First-principles data

At the DFT-r2SCAN level, Sr₂Pd₃CuGe₄ (strontium palladium copper germanide) [P4̄m2] shows an absorptive part of the interband relative permittivity at 0.5 eV of 69, an absorptive part of the interband relative permittivity at 0.75 eV of 47, an absorptive part of the interband relative permittivity at 1 eV of 31, an absorptive part of the interband relative permittivity at 1.25 eV of 22, an absorptive part of the interband relative permittivity at 1.5 eV of 19 and an absorptive part of the interband relative permittivity at 2 eV of 9.5. At the DFT-r2SCAN level, MgNi₂Ga₃ intermetallic [Cmcm] shows an absorptive part of the interband relative permittivity at 0.5 eV of 99, an absorptive part of the interband relative permittivity at 0.75 eV of 43, an absorptive part of the interband relative permittivity at 1 eV of 20, an absorptive part of the interband relative permittivity at 1.25 eV of 18, an absorptive part of the interband relative permittivity at 1.5 eV of 17 and an absorptive part of the interband relative permittivity at 2 eV of 13. At the DFT-r2SCAN level, Mg₂Pt₃Si₅ (magnesium platinum silicide) [Cmc2₁] shows an absorptive part of the interband relative permittivity at 0.5 eV of 59, an absorptive part of the interband relative permittivity at 0.75 eV of 44, an absorptive part of the interband relative permittivity at 1 eV of 34, an absorptive part of the interband relative permittivity at 1.25 eV of 28, an absorptive part of the interband relative permittivity at 1.5 eV of 23 and an absorptive part of the interband relative permittivity at 2 eV of 18. At the DFT-r2SCAN level, TiPt intermetallic [Cmcm] shows an absorptive part of the interband relative permittivity at 3 eV of 17 and an absorptive part of the interband relative permittivity at 5 eV of 13. According to DFT-r2SCAN, SbAs2P [P4mm] has an absorptive part of the interband relative permittivity at 3 eV of 13 and an absorptive part of the interband relative permittivity at 5 eV of 5.0. At the DFT-r2SCAN level, Zr₃Nb₂Ir₃ intermetallic [P6₃/mcm] shows an absorptive part of the interband relative permittivity at 0.5 eV of 64, an absorptive part of the interband relative permittivity at 0.75 eV of 39, an absorptive part of the interband relative permittivity at 1 eV of 32, an absorptive part of the interband relative permittivity at 1.25 eV of 27, an absorptive part of the interband relative permittivity at 1.5 eV of 32 and an absorptive part of the interband relative permittivity at 2 eV of 25. According to r²SCAN+rVV10, YAgBi₂ intermetallic [P4/nmm] has an absorptive part of the interband relative permittivity at 3 eV of 17 and an absorptive part of the interband relative permittivity at 5 eV of 6.5. At the DFT-r2SCAN level, La2RhSi [P21/m] shows an absorptive part of the interband relative permittivity at 0.5 eV of 48, an absorptive part of the interband relative permittivity at 0.75 eV of 33, an absorptive part of the interband relative permittivity at 1 eV of 28, an absorptive part of the interband relative permittivity at 1.25 eV of 23, an absorptive part of the interband relative permittivity at 1.5 eV of 22 and an absorptive part of the interband relative permittivity at 2 eV of 16. According to DFT-r2SCAN, YRh₂Ir₃ intermetallic [P6/mmm] has an absorptive part of the interband relative permittivity at 3 eV of 15 and an absorptive part of the interband relative permittivity at 5 eV of 7.5. According to r²SCAN+rVV10, La₃BiTe₂ (lanthanum bismuth telluride) [P3̄m1] has an absorptive part of the interband relative permittivity at 3 eV of 7.2 and an absorptive part of the interband relative permittivity at 5 eV of 9.4. According to DFT-r2SCAN, TaRhIrPd intermetallic [Pmmm] has an absorptive part of the interband relative permittivity at 0.5 eV of 20, an absorptive part of the interband relative permittivity at 0.75 eV of 29, an absorptive part of the interband relative permittivity at 1 eV of 32, an absorptive part of the interband relative permittivity at 1.25 eV of 33, an absorptive part of the interband relative permittivity at 1.5 eV of 30 and an absorptive part of the interband relative permittivity at 2 eV of 35. According to DFT-r2SCAN, Sc₄CO₂N [I4/mmm] has an absorptive part of the interband relative permittivity at 0.5 eV of 3.6, an absorptive part of the interband relative permittivity at 0.75 eV of 5.0, an absorptive part of the interband relative permittivity at 1 eV of 4.6, an absorptive part of the interband relative permittivity at 1.25 eV of 3.8, an absorptive part of the interband relative permittivity at 1.5 eV of 2.5 and an absorptive part of the interband relative permittivity at 2 eV of 4.3. According to DFT-r2SCAN, La₃Sc intermetallic [I4/mmm] has an absorptive part of the interband relative permittivity at 0.5 eV of 122, an absorptive part of the interband relative permittivity at 0.75 eV of 78, an absorptive part of the interband relative permittivity at 1 eV of 53, an absorptive part of the interband relative permittivity at 1.25 eV of 39, an absorptive part of the interband relative permittivity at 1.5 eV of 33 and an absorptive part of the interband relative permittivity at 2 eV of 21. According to DFT-r2SCAN, YSc₃ intermetallic [P6̄m2] has an absorptive part of the interband relative permittivity at 0.5 eV of 34, an absorptive part of the interband relative permittivity at 0.75 eV of 31, an absorptive part of the interband relative permittivity at 1 eV of 26, an absorptive part of the interband relative permittivity at 1.25 eV of 25, an absorptive part of the interband relative permittivity at 1.5 eV of 22 and an absorptive part of the interband relative permittivity at 2 eV of 20. At the r²SCAN+rVV10 level, Sr₂AgAu₃Sb₄ (strontium silver gold antimonide) [P4̄m2] shows an absorptive part of the interband relative permittivity at 0.5 eV of 33, an absorptive part of the interband relative permittivity at 0.75 eV of 26, an absorptive part of the interband relative permittivity at 1 eV of 12, an absorptive part of the interband relative permittivity at 1.25 eV of 9.1, an absorptive part of the interband relative permittivity at 1.5 eV of 9.0 and an absorptive part of the interband relative permittivity at 2 eV of 16. According to DFT-r2SCAN, ordered Hf₀.₅Ti₀.₅As [P3̄m1] has an absorptive part of the interband relative permittivity at 3 eV of 12 and an absorptive part of the interband relative permittivity at 5 eV of 9.3. According to DFT-r2SCAN, PdGa₆Ge₂ (palladium gallium germanide) [P6̄2m] has an absorptive part of the interband relative permittivity at 0.5 eV of 145, an absorptive part of the interband relative permittivity at 0.75 eV of 89, an absorptive part of the interband relative permittivity at 1 eV of 87, an absorptive part of the interband relative permittivity at 1.25 eV of 88, an absorptive part of the interband relative permittivity at 1.5 eV of 59 and an absorptive part of the interband relative permittivity at 2 eV of 35. At the r²SCAN+rVV10 level, PdGe3Te4 [Imm2] shows an absorptive part of the interband relative permittivity at 3 eV of 13 and an absorptive part of the interband relative permittivity at 5 eV of 3.4. At the DFT-r2SCAN level, LaRh₂PdB (lanthanum rhodium palladium boride) [P4/mmm] shows an absorptive part of the interband relative permittivity at 3 eV of 15 and an absorptive part of the interband relative permittivity at 5 eV of 11. According to DFT-r2SCAN, Ba2CaZn3 [Cmmm] has an absorptive part of the interband relative permittivity at 0.5 eV of 103, an absorptive part of the interband relative permittivity at 0.75 eV of 50, an absorptive part of the interband relative permittivity at 1 eV of 26, an absorptive part of the interband relative permittivity at 1.25 eV of 16, an absorptive part of the interband relative permittivity at 1.5 eV of 12 and an absorptive part of the interband relative permittivity at 2 eV of 11. At the DFT-r2SCAN level, Sc₂NbRh₅ intermetallic [Pbam] shows an absorptive part of the interband relative permittivity at 0.5 eV of 93, an absorptive part of the interband relative permittivity at 0.75 eV of 58, an absorptive part of the interband relative permittivity at 1 eV of 43, an absorptive part of the interband relative permittivity at 1.25 eV of 38, an absorptive part of the interband relative permittivity at 1.5 eV of 33 and an absorptive part of the interband relative permittivity at 2 eV of 25. At the DFT-r2SCAN level, Ca₂Ni₃PdP₄ (calcium nickel palladium phosphide) [P4̄m2] shows an absorptive part of the interband relative permittivity at 0.5 eV of 48, an absorptive part of the interband relative permittivity at 0.75 eV of 37, an absorptive part of the interband relative permittivity at 1 eV of 38, an absorptive part of the interband relative permittivity at 1.25 eV of 25, an absorptive part of the interband relative permittivity at 1.5 eV of 21 and an absorptive part of the interband relative permittivity at 2 eV of 12. According to DFT-r2SCAN, CaScNi2Al4 [Amm2] has an absorptive part of the interband relative permittivity at 3 eV of 12 and an absorptive part of the interband relative permittivity at 5 eV of 8.0. According to DFT-r2SCAN, Sr2CaAg6 [P6/mmm] has an absorptive part of the interband relative permittivity at 3 eV of 4.3 and an absorptive part of the interband relative permittivity at 5 eV of 3.3.